DFT results

formula, theory, remark, result, experimental value
tetragonal SrS2(100)/trigonal CaZn2As2(10-11) heterojunction, r2SCAN+rVV10 with HSE06 band edges, -, valence-band offset (SrS2 minus CaZn2As2) -1.10 eV; conduction-band offset (SrS2 minus CaZn2As2) 0.06 eV, -
orthorhombic LaFeO3(001)/hexagonal CaP(10-10) heterojunction, r2SCAN+rVV10 with HSE06 band edges, -, valence-band offset (LaFeO3 minus CaP) -2.10 eV; conduction-band offset (LaFeO3 minus CaP) 0.53 eV, -
cubic CaTe(100)/cubic CdS(110) heterojunction, r2SCAN+rVV10 with HSE06 band edges, -, valence-band offset (CaTe minus CdS) 1.04 eV; conduction-band offset (CaTe minus CdS) 0.95 eV, -
"I-42d CuAlSe2(101) on I-42d CuInSe2(101), fit 2", r2SCAN+rVV10 with dielectric-dependent hybrid r2SCAN band edges, this method missed its lab check, valence-band offset (CuAlSe2 minus CuInSe2) -0.46 eV; conduction-band offset (CuAlSe2 minus CuInSe2) 1.32 eV, -
"I-42d CuAlTe2(110) on I-42d CuGaTe2(110), fit 3", r2SCAN+rVV10 with dielectric-dependent hybrid r2SCAN band edges, this method missed its lab check, valence-band offset (CuAlTe2 minus CuGaTe2) -0.36 eV; conduction-band offset (CuAlTe2 minus CuGaTe2) 0.74 eV, -
trigonal SrSb2O6(10-12)/cubic MgS(100) heterojunction, r2SCAN+rVV10 with HSE06 band edges, -, valence-band offset (SrSb2O6 minus MgS) -2.60 eV; conduction-band offset (SrSb2O6 minus MgS) -1.57 eV, -
cubic GaSb(110)/tetragonal AgInSe2(110) heterojunction, r2SCAN+rVV10, not checked against measurements, valence-band offset (GaSb minus AgInSe2) 0.93 eV; conduction-band offset (GaSb minus AgInSe2) 0.88 eV, -
Cmc21 Si2N2O(110) on R-3c TeO3(01-12), r2SCAN+rVV10 with HSE06 band edges, -, valence-band offset (Si2N2O minus TeO3) 0.58 eV; conduction-band offset (Si2N2O minus TeO3) 4.08 eV, -
"tetragonal InGaP2(112) [zincblende (110)]/tetragonal CdSnP2(110) heterojunction, lattice match 3", HSE06, not checked against measurements, valence-band offset (InGaP2 minus CdSnP2) -0.08 eV; conduction-band offset (InGaP2 minus CdSnP2) 0.52 eV, -
sulvanite-type Cu3VSe4(110)/tetragonal CdZnTe2(100) [zincblende (110)] heterojunction, r2SCAN+rVV10 with HSE06 band edges, -, valence-band offset (Cu3VSe4 minus CdZnTe2) -0.05 eV; conduction-band offset (Cu3VSe4 minus CdZnTe2) 0.11 eV, -
α-B6O(10-11)/rhombohedral Cs2O(10-14) heterojunction, r2SCAN+rVV10 with HSE06 band edges, -, valence-band offset (B6O minus Cs2O) -0.23 eV; conduction-band offset (B6O minus Cs2O) 0.31 eV, -
"cubic GaP(100)/cubic ZnS(100) heterojunction, lattice match 2", r2SCAN+rVV10 with HSE06 band edges, -, valence-band offset (GaP minus ZnS) 0.73 eV, the interface of ZnS with GaP: valence band offset = 0.83 eV (GaP's edge is the higher)